Simulation summary

formula  case  functional  a_iso(¹⁷O) [MHz]  ¹⁷O dipolar hyperfine coupling T (A∥ = a_iso + 2T) [MHz]  ¹⁷O CQ [MHz]  site spin magnetisation (Voronoi-cell integration) [electrons]
monoclinic HfO2  Si–Zr complex (Si_{Hf}–Zr_{Hf}), charge -1, spin 1/2, about C1 symmetry, nucleus: O with 3 Hf at 2.05 to 2.15 Å, 2.75 Å from the atom with the most spin  PBEsol on HSE06 geometries  -27.6  -2.74  -0.97  0.036